Calculated properties

Crystal & Space group & System & expt. & Theory & Remark & Result \\
\hline
Hf15B3C2N10 & Cm & far pair & - & HSE06 hybrid DFT & doubtful: it includes the strain energy of another functional's geometry & interaction energy of the pair (negative for attraction) 0.034 eV \\
GeSiC & I4_1md & (110)-oriented surface, 14.2 Å film & - & r2SCAN meta-GGA & - & ionization energy 5.21 eV \\
intermetallic BaYIn2 & P4/mmm & (110)-oriented surface, 5.5 Å film & - & HSE06 hybrid DFT & - & density of states within about 0.2 eV of the Fermi level 0.593 states/eV per atom \\
B-type scandium(III) oxide & C2/m & iron at the scandium position (Fe_Sc) (site 3 of 3), 1 in 12 & - & HSE06 hybrid DFT & - & lattice constant a 13.16 Å; lattice constant b 3.184 Å; lattice constant c 7.970 Å; mean distance from the doped site to its 6 nearest neighbours 2.073 Å; change in volume per atom -1.018 % \\
yttrium tin carbide Y2SnC & R-3m & neutral tin vacancy (V_Sn), 28-atom cell & - & r2SCAN meta-GGA & doubtful: the result may have an error that comes from the set-up or the analysis & mean outward shift of the defect site's first shell of neighbours -0.114 Å \\
MgK2GeS4 & I-42m & (100)-oriented surface, 3.8 Å film & - & HSE06 hybrid DFT & - & calculated band gap 3.82 eV \\
strontium iridium oxide Sr3IrO6 & R-3 & sulfur at the oxygen position (S_O) (site 1 of 2), 1 in 24 & - & HSE06 hybrid DFT & not the ground state & calculated widest gap near the Fermi level 1.792 eV; calculated gap between filled and empty levels 1.792 eV; net spin moment of the cell 12 μB; largest spin moment on one atom 1.484 μB \\
Pd2Cs4TeSe3 & Pm & - & - & r2SCAN+D3(BJ) & - & hole mass (harmonic mean over directions) 0.914 m_e \\
terbium nickel arsenide Tb2NiAs2 & P6_3/mmc & cobalt at the nickel position (Co_Ni), 1 in 6 & - & MACE-MPA-0 (machine-learned potential) & - & substitution energy 0.64 eV \\
Mg2Y3Au2AgIn & Cm & Pt substituting for Au, 1 in 6 & - & GGA-PBEsol & - & substitution energy -0.64 eV \\
β-mercuric sulfide & F-43m & palladium at the mercury position (Pd_Hg), 1 in 16 & - & r2SCAN+rVV10 & - & substitution energy 1.10 eV \\
intermetallic Zr2V3Al & R-3m & neutral vanadium on the aluminum site, 24-atom cell, from the pure elements & - & PBEsol+SOC & - & defect formation energy 0.58 eV \\
VPd2Ag & P4/mmm & - & - & MACE-MPA-0 (machine-learned potential) & - & energy of formation -0.18 eV/atom \\
intermetallic Mg6Rh2Pt & P-3m1 & - & - & GGA-PBEsol & - & density of states within about 0.4 eV of the Fermi level 0.333 states/eV per atom \\
NaO2Cl & C2/c & selenium at the chlorine position (Se_Cl), 1 in 6 & - & r2SCAN+D3(BJ) & doubtful & calculated widest gap near the Fermi level 1.286 eV \\
rubidium holmium sulfide RbHoS2 & R-3m & (11-20)-oriented surface, 6.0 Å film & - & r2SCAN meta-GGA & not the ground state & electron affinity 3.18 eV \\
Sr2SnTiO6 & Fm-3m & - & - & rigid-ion Morse (force field) & - & volume 12.7 Å³/atom \\
intermetallic HfAgAu3 & Amm2 & - & - & PET-MAD-S 1.6 (machine-learned potential) & - & transverse speed of sound in a polycrystal 1.164 km/s; elastic Debye temperature 149.2 K \\
MgYSc & P4/nmm & (001) surface, 13.8 Å film & - & r2SCAN meta-GGA & - & density of states within about 0.2 eV of the Fermi level 1.954 states/eV per atom \\
alpha-tin & - & substitutional aluminum (Al_Sn), 6.25% Al & - & HSE06 hybrid DFT & - & density of states within about 0.4 eV of the Fermi level 0.173 states/eV per atom \\
CsNaCd2Sb2 & P-3m1 & - & - & r2SCAN meta-GGA & - & volume 32.9 Å³/atom \\
lanthanum iridium phosphide La3Ir4P4 & Immm & platinum at the iridium position (Pt_Ir) (4-fold site), 1 in 12 & - & r2SCAN meta-GGA & - & substitution energy 0.23 eV \\
AgRbSiF6 & P312 & neutral silicon self-interstitial (Si_i), 27-atom cell & - & HSEsol & - & calculated widest gap near the Fermi level 2.094 eV; calculated gap between filled and empty levels 1.828 eV \\
HfPtAl & P-62m & (10-10) surface, 6.1 Å film & - & HSE06 hybrid DFT & - & work function 4.03 eV \\
intermetallic V7Co & I4/mmm & (100)-oriented surface, 8.2 Å film & - & GGA-PBEsol & - & surface energy 2.86 J/m2 \\
NaCrSe2 & P-3m1 & - & NaCrSe2 (R-3m): ordered moment = 2.3 μB (for Cr, neutron diffraction) & GGA-PBEsol & - & largest spin moment on one atom 2.937 μB \\
cesium indium bismuth hydride CsInBiH & P3m1 & (11-20)-oriented surface, 7.1 Å film & - & AM05 & - & ionization energy 3.25 eV \\
intermetallic SrMg6Sn2 & P4/mmm & - & - & r2SCAN meta-GGA & doubtful & density of states within about 0.4 eV of the Fermi level 0.326 states/eV per atom \\
PtAuBi2 & R-3m & (11-20) surface, 8.0 Å film & - & GGA-PBEsol & - & density of states within about 0.2 eV of the Fermi level 0.528 states/eV per atom \\
PtAu2Zn & I-4m2 & Co substituting for Pt, 1 in 8 & - & PBEsol+DMFT & - & largest lasting moment of a d shell in the paramagnet 1.630 μB; largest instantaneous moment of a d shell 1.836 μB \\
Cu2ZnPbS4 & Pmn21 & - & - & GGA-PBEsol & - & energy of formation -0.37 eV/atom \\
chromium manganese selenide CrMnSe4 & P2/m & - & - & r2SCAN+rVV10 & - & mean spacing of the layers 5.641 Å \\